Q: What does r2SCAN give for vacancy-compensated La-doped Hf0.5Zr0.5O2 (monoclinic, P21/c) with 12.5% La on cation sites and 3.12% vacancies on O sites (fully relaxed Hf14Zr14La4O62 supercell, one special quasi-random structure) (remark: not checked against measurements)?
A: The energy relative to the polar Pca21 phase is -15.9 meV per formula unit.

Task: estimate the transition-state theory on HSE06-D3(BJ)//r2SCAN+rVV10 result for the reaction O-H* + AlMe3 → O-AlMe2* + CH4 (AlMe3 = trimethylaluminium) at a full inhibitor layer of bis(dimethylamino)dimethylsilane (bound by SiMe2(NMe2)2 + H* → SiC4H12N* + C2H7N; 1.8 per nm²), less one molecule per cell, on amorphous Al2O3 with 7.2 OH per nm² (1.11 nm² cell, gas at 10 Pa) (remark: not checked against measurements; one patch of a glass that a learned potential made; the slab has a lower form; with estimated vibrations).
Answer: log10 of the net rate per site in s⁻¹, ignoring competing reactions (150 °C) 3.3, log10 of the net rate per site in s⁻¹, ignoring competing reactions (250 °C) 4.4 and log10 of the net rate per site in s⁻¹, ignoring competing reactions (350 °C) 4.4

Q: What does r2SCAN give for an O vacancy in a stack of monoclinic HfO2(001) between TaN(001) electrodes (4.6 Å from the electrode's outer plane at interface 2, in the monoclinic HfO2, at a site bonded to 3 Hf, 7.5×10¹³ per cm²) (remark: one site in one model; not checked against measurements)?
A: The formation energy at the electrode's Fermi level (against O2 molecules) is 7.03 eV, the scavenging energy to move this site's O into the electrode (negative if favourable) (between the electrode's inner atoms) is 4.73 eV, the scavenging energy to move this site's O into the electrode (negative if favourable) (in a vacancy of N that the electrode already has) is 4.32 eV and the energy to move this site's O to the nearer interface (negative if favourable) is 1.06 eV.

Q: What does r2SCAN on HSE06 geometries give for aluminum incorporated on the silicon sublattice (Al_Si) in quartz (silica) (P3221) (charge 0, spin 1/2, about C1 symmetry, nucleus: O with 2 Si at 1.60 to 1.62 Å, 2.57 Å from the atom with the most spin) (remark: HSE06, which gave the structure, may spread the hole too far)?
A: The quadrupole coupling eQVzz/h of ¹⁷O is -4.87 MHz and the net spin on the atom (in its Voronoi cell) is 0.077 electrons.

Task: estimate the PBEsol result for the band of the O-H stretch of OH bonded to Ga (one mode per cell) at the reacting site after the step H2O(g) → OH* + H* (at two bonded surface atoms (bare Ga and bare N)) on clean GaN(10-10) (1.3 nm² per periodic cell) (remark: not checked against measurements; the product may have lower forms).
Answer: infrared intensity (per cell, field normal to the surface) 0.3 km/mol

Task: estimate the ωB97M-V/SMD//B3LYP-D4 result for the aqueous cleavage of the Si-O bond of Si(NH2)(OH)2-OSiH3 (a cluster model of silicon oxynitride) by acid hydrolysis with H3O⁺ (3 further explicit waters, etchant at 1 mol/L, associative path) (remark: this method missed its lab check; probably overstates the barrier, as another protonated group would leave first).
Answer: Gibbs energy barrier at 25 °C (largest rise from the reactants or any minimum reached first) 30.8 kJ/mol, log10 of the Eyring rate per bond in s⁻¹ (25 °C, 1 mol/L of etchant) 7.4 and log10 of the second-order Eyring rate constant per bond in L mol⁻¹ s⁻¹ (25 °C, dilute limit) 8.8

Task: estimate the HSE06 on r2SCAN geometries result for an O atom (neighbours Ga at 1.94 Å (which has 5 O), In at 2.10 Å (4 O), In at 2.24 Å (6 O), In at 2.27 Å (6 O); 3.38 Å from the defect) at an O vacancy (charge +1; the missing O was bonded to 1 In and 2 Ga; nearest metals Ga at 1.7 Å, In at 1.9 Å, Ga at 2.5 Å, Ga at 3.3 Å and In at 3.4 Å) in amorphous ternary oxide containing indium and gallium in a mole ratio of 1 to 1 (remark: not checked against measurements; a learned potential made the glass; this form is never the stable one in HSE06).
Answer: isotropic ¹⁷O hyperfine coupling -22.5 MHz, principal ¹⁷O hyperfine value (smallest in size) -13.3 MHz, principal ¹⁷O hyperfine value (middle in size) -13.4 MHz and principal ¹⁷O hyperfine value (largest in size) -40.7 MHz

Task: estimate the HSE06 on r2SCAN+rVV10 geometries result for polar orthorhombic (Pca21) HfO2 with Cd on 9.38% of the cation sites and compensating vacancies on 4.69% of the O sites (stress-free, one quasi-random Hf29Cd3O61 cell) (remark: not checked against measurements).
Answer: computed band gap (counting any defect levels) 4.45 eV